Simulation summary

* YbAu4 (C2/m, No. 12), In_{Au}, 1 of 24 replaced: GGA-PBEsol (remark: doubtful: two programs disagree under PBEsol) electronic density of states near the Fermi level (within about 0.4 eV) 3.163 states/eV per atom
* Zr3Ir2RhAl3 (P31m, No. 157), neutral C_{i}, 27-atom simulation cell: r2SCAN+SOC electronic density of states near the Fermi level (within about 0.4 eV) 0.501 states/eV per atom
* YTi2Co2 (I4/mmm, No. 139): r2SCAN+rVV10 electronic density of states near the Fermi level (within about 0.4 eV) 0.777 states/eV per atom
* Ni3In (P63/mmc), Ag substituting for Ni, 5.56% Ag: GGA-PBEsol electronic density of states near the Fermi level (within about 0.4 eV) 1.188 states/eV per atom, highest spin magnetic moment among all atomic sites 0.131 μ_B
* La2Rh3Al (R-3m, No. 166), neutral H_{i}, 24-atom simulation cell: r²SCAN electronic density of states near the Fermi level (within about 0.4 eV) 0.414 states/eV per atom
* Ca2Ni12P7 (P-6, No. 174): rVV10 electronic density of states near the Fermi level (within about 0.4 eV) 0.556 states/eV per atom
* Ta6TiC7 (R-3m), N substituting for C (site 1 of 4), 14.3% N: r²SCAN electronic density of states near the Fermi level (within about 0.4 eV) 0.317 states/eV per atom
* In5GaP2Sb4 (Cm, No. 8), neutral V_{In} (site 3 of 5), 24-atom simulation cell: GGA-PBEsol (remark: doubtful: it relaxed to a cell whose proportions differ from the given one's by over 8%) electronic density of states near the Fermi level (within about 0.4 eV) 0.332 states/eV per atom
* Pd2InO4 (I41/a), neutral Pd vacancy, 28-atom cell: r²SCAN electronic density of states near the Fermi level (within about 0.4 eV) 0.596 states/eV per atom
* Ca3Pd9B2Ge (P-3, No. 147), Cd_{Ca} (12-fold site), 1 of 9 replaced: r²SCAN electronic density of states near the Fermi level (within about 0.4 eV) 0.323 states/eV per atom
* C15 TaV2 (Fd-3m, No. 227): r2SCAN+SOC electronic density of states near the Fermi level (within about 0.4 eV) 1.251 states/eV per atom
* Zr2Ti2NbN5 (R-3m, No. 166): rMS-RPBEl electronic density of states near the Fermi level (within about 0.4 eV) 0.398 states/eV per atom